La3 Mn4 Sn4 in Immm was studied in r²SCAN, where its highest magnetic moment on any atom equals 4.05 μB, its magnetic polarization J equals 0.00 T, its magnitude of the spin polarization at the Fermi level equals 0.0 % and its energy advantage of parallel spin alignment over the best alternative arrangement equals -109 meV per magnetic atom.

Within r²SCAN+U, NbMoO4 in I41md is found to have a highest magnetic moment on any atom of 1.69 μB, a magnetic polarization J of 0.00 T and an energy advantage of parallel spin alignment over the best alternative arrangement of -6.8 meV per magnetic atom.

Within r²SCAN, Cu1 Lu1 Mn1 Ni3 in R3m is found to have a highest magnetic moment on any atom of 4.10 μB, a magnetic polarization J of 0.70 T, a magnitude of the spin polarization at the Fermi level of 46 % and an energy advantage of parallel spin alignment over the best alternative arrangement of 27.4 meV per magnetic atom.

Ba2 Hf1 Mo1 O6 in P4/mmm was studied in r²SCAN+U (remark: the magnetic order is undecided), where its highest magnetic moment on any atom equals 1.15 μB, its magnetic polarization J equals 0.00 T and its magnitude of the spin polarization at the Fermi level equals 0.0 %.

Br7 Se1 V3 in Cm was studied in r²SCAN+U+rVV10, where its highest magnetic moment on any atom equals 1.87 μB, its magnetic polarization J equals 0.00 T and its energy advantage of parallel spin alignment over the best alternative arrangement equals -4 meV per magnetic atom.

Mo4CoSiB2 in I4/mcm was studied in r²SCAN, where its highest magnetic moment on any atom equals 1.61 μB, its magnetic polarization J equals 0.28 T, its magnitude of the spin polarization at the Fermi level equals 19 % and its energy advantage of parallel spin alignment over the best alternative arrangement equals 21.1 meV per magnetic atom.

Al1 Li1 Ni2 O4 in Cmmm was studied in PBE+U, where its highest magnetic moment on any atom equals 1.67 μB, its magnetic polarization J equals 0.00 T and its energy advantage of parallel spin alignment over the best alternative arrangement equals -96 meV per magnetic atom.

Within r²SCAN+U, BeMnSiO4 in I-4 is found to have a highest magnetic moment on any atom of 4.16 μB, a magnetic polarization J of 0.00 T and an energy advantage of parallel spin alignment over the best alternative arrangement of -7 meV per magnetic atom.

As2 Mn1 O7 in R-3 was studied in r²SCAN+U (remark: the magnetic order is undecided), where its highest magnetic moment on any atom equals 2.60 μB, its magnetic polarization J equals 0.26 T and its energy advantage of parallel spin alignment over the best alternative arrangement equals 0.0 meV per magnetic atom.

F7 Ir1 Sr1 in C2/m was studied in PBE, where its highest magnetic moment on any atom equals 0.82 μB, its magnetic polarization J equals 0.00 T and its energy advantage of parallel spin alignment over the best alternative arrangement equals -1 meV per magnetic atom.

Within r²SCAN, Yb4Rh7As6 in Im-3m (remark: the magnetic order is undecided) is found to have a highest magnetic moment on any atom of 0.35 μB, a magnetic polarization J of 0.06 T, a magnitude of the spin polarization at the Fermi level of 68 % and an energy advantage of parallel spin alignment over the best alternative arrangement of 1 meV per magnetic atom.

Fe1 I1 O3 Sr2 in I4mm was studied in r²SCAN+U+rVV10, where its highest magnetic moment on any atom equals 3.68 μB, its magnetic polarization J equals 0.00 T and its energy advantage of parallel spin alignment over the best alternative arrangement equals -174 meV per magnetic atom.

Within HSE06, LiNbO3-type PbNiO3 is found to have a highest magnetic moment on any atom of 1.70 μB, a magnetic polarization J of 0.00 T and an energy advantage of parallel spin alignment over the best alternative arrangement of -35 meV per magnetic atom.

Mg1 Ni1 O6 Ti2 in R3 was studied in r²SCAN+U, where its highest magnetic moment on any atom equals 1.69 μB, its magnetic polarization J equals 0.00 T and its energy advantage of parallel spin alignment over the best alternative arrangement equals -1 meV per magnetic atom.

Within r²SCAN+U, Al2 Be1 O6 V1 in Pna21 (remark: the magnetic order is undecided) is found to have a highest magnetic moment on any atom of 0.80 μB and a magnetic polarization J of 0.00 T.

Within r²SCAN, Cr1 Os1 in Pm-3m is found to have a highest magnetic moment on any atom of 2.28 μB, a magnetic polarization J of 0.88 T, a magnitude of the spin polarization at the Fermi level of 91 % and an energy advantage of parallel spin alignment over the best alternative arrangement of 43 meV per magnetic atom.